{"compound": "Cd₃PbS₄", "space_group": "Pm", "method": "r²SCAN", "orientationally averaged effective hole mass (harmonic average) [m_0]": 0.885}